Simulation summary

* Ni12Pd2Ge7 (space group #174): r²SCAN worst-axis resistivity scaling figure of merit ρ_0 × λ 21.0 ×10⁻¹⁶ Ω m²
* Pt2GaSi2 (space group #194): r²SCAN bulk modulus B 165 GPa
* VPd5Au2 (space group #55): r²SCAN calculated band gap 0.00 eV
* Cs2Ce2PuS6 (space group C2/m): r2SCAN+rVV10 magnitude of the Ce spin magnetic moment with spin-orbit coupling 0.66 μB, magnitude of the Pu spin magnetic moment with spin-orbit coupling 4.36 μB, net μ_spin (SOC) 5.82 μB per formula unit
* Ba3MgAu (space group #12): r²SCAN calculated band gap 0.00 eV
* BiScSbO6 (space group #163): r²SCAN V_zz at the Bi nucleus -2.50 ×10²¹ V/m², Bi-site field-gradient asymmetry parameter 0.00, modulus of the bismuth nuclear quadrupole coupling e²Qq/h 25.5 MHz, highest Bi NQR frequency 4.25 MHz, V_zz at the Sc nucleus 3.20 ×10²¹ V/m², Sc-site field-gradient asymmetry parameter 0.00
* SrCaPI (space group #160): r2SCAN+rVV10 ΔE(VB1–VB2) 0.00 eV
* Eu2MgH6 (space group #164): r²SCAN stiffness matrix element C11 108 GPa, stiffness matrix element C12 18.1 GPa, stiffness matrix element C13 28.0 GPa, stiffness matrix element C33 105 GPa, stiffness matrix element C44 45.5 GPa, stiffness matrix element C14 -7.4 GPa